Computed values

Calculations on the reaction O-H* + MoF6 → O-MoF5* + HF (first ligand exchange) on hydroxylated m-HfO2(-111) with 2.3 terminal and 2.3 bridging OH groups per nm² (surface cell area 1.31 nm²) with HSE06-D3(BJ)//r2SCAN+rVV10 (remark: not checked against measurements) yield a reaction energy (from the separated reactants to the separated products, at the best site found) of -2.32 eV.
With harmonic transition-state theory on r2SCAN+rVV10//rev-vdW-DF2, we obtain for the reaction CCHNCC* → CCHNC* + C* on Ni(111) (remark: the same calculation in rev-vdW-DF2 missed its lab check on barriers) a log10 of the forward rate constant in s⁻¹ (200 °C) of -1.5, a log10 of the forward rate constant in s⁻¹ (300 °C) of 1.0, a log10 of the forward rate constant in s⁻¹ (400 °C) of 2.7 and a log10 of the backward rate constant in s⁻¹ (300 °C, per site at unit coverages) of 5.0.
With a collision-limit estimate on ωB97M-V//PBE0-D3(BJ), we obtain for the gas-phase reaction Te(tBu)Cl → TeCl + tBu (remark: not checked against measurements; spin-orbit coupling is treated only roughly) a log10 of an upper bound on the high-pressure rate constant in s⁻¹ (200 °C) of -2.9, a log10 of an upper bound on the high-pressure rate constant in s⁻¹ (300 °C) of 0.9 and a log10 of an upper bound on the high-pressure rate constant in s⁻¹ (400 °C) of 3.6.
With scalar-relativistic r2SCAN, we obtain for an isolated pair of neutral H and W atoms (lowest electronic state found) a highest occupied orbital energy (0.3 Å apart) of -4.71 eV, a highest occupied orbital energy (0.35 Å apart) of -4.67 eV, a highest occupied orbital energy (0.4 Å apart) of -4.57 eV, a highest occupied orbital energy (0.45 Å apart) of -4.30 eV, a highest occupied orbital energy (0.5 Å apart) of -4.24 eV and a highest occupied orbital energy (0.6 Å apart) of -4.12 eV.
With harmonic transition-state theory on r2SCAN+rVV10//rev-vdW-DF2, we obtain for the dissociation of adsorbed HCOOH into adsorbed COOH and H on Ru(0001) with 1.3 preadsorbed ethylbenzene molecules per nm² (1.59 nm² cell, PhEt: ethylbenzene) (remark: the same calculation in rev-vdW-DF2 missed its lab check on clean surfaces' barriers; any barrier to entering the layer is left out) a log10 of the reaction probability per collision from the gas (300 °C, if the layer doesn't block it) of 0.0.
With rev-vdW-DF2, we obtain for cleavage of hydrogen from surface-bound CH3CH2C, with CH3CHC and H both staying adsorbed, on RuAl(100) terminated by aluminum (remark: not checked against measurements) a reaction energy (each species adsorbed separately) of 0.09 eV.
With PBEsol, we obtain for wz-AlN with a cation-site Gd concentration of 33.3% ((0001) film, -1% epitaxial strain, one Al32Gd16N48 SQS supercell, single-domain state) (remark: not checked against measurements) an elastic constant C11 of 237 GPa, an elastic constant C12 of 128 GPa, an elastic constant C13 of 121 GPa, an elastic constant C33 of 233 GPa and an elastic constant C44 of 58 GPa.
With optB88-vdW//rev-vdW-DF2, we obtain for Ir(CH2CHCH) adsorbed on Al/Ir-terminated IrAl(110) (remark: the same calculation in rev-vdW-DF2 missed its lab check) a formation energy (against Ir(s), CH4(g) and H2(g)) of 3.54 eV.
Calculations on the aqueous Ga(OH)2(H2O)-OGa(OH)2(H2O) + HF2⁻ reaction (Ga–O cleavage, Ga2O3 cluster model) (explicit solvation by 3 further H2O, 1 mol dm⁻³ etchant, mechanism in which the metal first coordinates the new ligand) with ωB97M-V/C-PCM//B3LYP-D4 (remark: this method missed its lab check; the change with temperature is unreliable; rough, as its top isn't a saddle; the metal has fewer neighbors than in many solids, so may react far more easily than its film; the metal may hold too few waters; ωB97M-V's barriers on metals are below measured ones; forms with a further bridge, which can be much lower, were left out) yield a log10 of the Eyring rate per bond in s⁻¹ (80 °C, 1 mol/L of etchant) of 9.2.
With r2SCAN+rVV10, we obtain for the etch step (*O)2SiF2 + H2O(g) + H2O(g) → (*O)SiF2(OH) + *OH + H2O(g) (H2O breaking the Si-O back bond, with a second H2O as the proton's relay; once the site has reacted with 1 HF) on OH-terminated SiO2(101) (α-cristobalite, single silanols, 4.9 OH nm⁻²) (1.63 nm² supercell) (remark: the saddle covers only a later part of the step; the saddle covers only part of the step) a change in the cell's outward dipole (at the transition state, from the surface before the step) of 0.25 e Å.
Calculations on the dissociative attachment process e + NiPr → H + (CH3)2CN⁻ in the gas phase (parent molecule: isopropylnitrene) with r2SCAN-D4//ωB97X-D3(BJ) (remark: not checked against measurements) yield a thermochemical threshold energy at 0 K of 0.81 eV.
With DD-r2SCAN, we obtain for a H_i center in diamond cubic Si (lowest formation energy configuration for each q) a lowest principal value of the elastic dipole (positive if it expands the crystal) (charge +1, Fermi level at the valence band top) of 4.2 eV, a middle principal value of the elastic dipole (positive if it expands the crystal) (charge +1, Fermi level at the valence band top) of 4.2 eV and a highest principal value of the elastic dipole (positive if it expands the crystal) (charge +1, Fermi level at the valence band top) of 8.7 eV.
Calculations on the reaction Al(SCH3)* + 2 F* → AlF2(SCH3)(g) at the added Al atom (originally bonded to 5 F) on α-AlF3(01-12) with a single AlF3 ad-unit (surface unit cell of 1.92 nm²) with ωB97M-V//r2SCAN+rVV10 (remark: not checked against measurements) yield a desorption energy of the etch product of 3.45 eV.
Calculations on the reaction N-H* + HfCp(NMe2)3 → N-Hf(C5H5)(NMe2)2* + HNMe2 (HfCp(NMe2)3 = (cyclopentadienyl)tris(dimethylamido)hafnium) on amorphous Si2N2O with 1.7 NH2, 3.4 OH and 3.4 NH per nm² (1.18 nm² cell) with HSE06-D3(BJ)//r2SCAN+rVV10 (remark: not checked against measurements; its edge-sharing tetrahedra may be unusually reactive; one patch of a glass that a learned potential made; the slab has a lower form) yield a reaction energy (from the separated reactants to the adsorbed products) of -1.13 eV, a reaction energy (from the separated reactants to the separated products) of -1.02 eV and a desorption energy of the gaseous product of 0.11 eV.
Calculations on the model's 3 Ge atoms bonded to two Ge and two N in the Ge in a stack of nitrided GeO2/Ge(001) with PBEsol on HSE06 geometries (remark: atoms' shifts narrowly missed their lab check; one small model of the interface) yield a mean initial-state Ge 2p binding-energy shift (relative to the mean line inside the Ge) of 0.26 eV, a lowest initial-state Ge 2p binding-energy shift (relative to the mean line inside the Ge) of 0.16 eV and a highest initial-state Ge 2p binding-energy shift (relative to the mean line inside the Ge) of 0.35 eV.
With PBEsol, we obtain for tetragonal ZrO2 in P42/nmc with Nb at 12.5% of the cation sites and cation vacancies at 3.12% of the cation sites for charge neutrality (relaxed lattice parameters and positions (zero stress), one Zr27Nb4O64 SQS, no configurational averaging) (remark: the same calculation in r2SCAN+rVV10 missed its lab check; the tetragonal cell is distorted, and is tetragonal only on average) a mean static permittivity (at fixed strain) of 50.9, a lowest principal static permittivity (at fixed strain) of 22.3, a middle principal static permittivity (at fixed strain) of 61.8 and a highest principal static permittivity (at fixed strain) of 68.5.